DFT results

## a-Ga-Zn-O (cation ratio Ga:Zn = 2:1), O atom (bonded to 2 Ga and 1 Zn at 1.83 to 1.94 Å) (the higher in coupling of 2 such), quenched, defect-free, sample ID 3
LAK on r²SCAN geometries results
remark: such values missed their lab check; a learned potential made the glass
¹⁷O QCC (C_Q): 5.68 MHz

## a-In-Zn-O (cation ratio In:Zn = 2:1), O atom (bonded to 2 In and 2 Zn; 3.77 Å from the defect) at an O vacancy (charge 0; the missing O was bonded to 4 In; nearest metals In at 1.4 Å, In at 2.0 Å, In at 2.4 Å, In at 2.8 Å and Zn at 3.7 Å)
LAK on r²SCAN geometries results
remark: such values missed their lab check; a learned potential made the glass
¹⁷O QCC (C_Q): -1.81 MHz

## a-In-Ga-O (cation ratio In:Ga = 1:5), O atom (bonded to 3 Ga; 2.78 Å from the defect) at an O vacancy holding one H (charge +1; as H on metal; the missing O was bonded to 3 Ga; nearest metals Ga at 1.5 Å, Ga at 1.9 Å, Ga at 3.4 Å, Ga at 3.6 Å and Ga at 3.6 Å)
DFT (r2SCAN) results
remark: such values missed their lab check; a learned potential made the glass; includes a lasting rearrangement of the glass
¹⁷O QCC (C_Q): 5.42 MHz
η_Q: 0.46

## a-In-Ga-O (cation ratio In:Ga = 2:1), O atom (bonded to 2 In and 2 Ga at 1.95 to 2.32 Å), quenched, defect-free, sample ID 7
LAK on r²SCAN geometries results
remark: such values missed their lab check; a learned potential made the glass
¹⁷O QCC (C_Q): 2.91 MHz

## a-Ga-Zn-O (cation ratio Ga:Zn = 1:1), O atom (bonded to 2 Ga and 1 Zn; 3.37 Å from the defect) at an O vacancy (charge +2; the missing O was bonded to 4 Zn; nearest metals Zn at 1.8 Å, Zn at 2.1 Å, Zn at 2.4 Å, Zn at 2.5 Å and Ga at 3.0 Å)
LAK on r²SCAN geometries results
remark: such values missed their lab check; a learned potential made the glass
¹⁷O QCC (C_Q): -4.45 MHz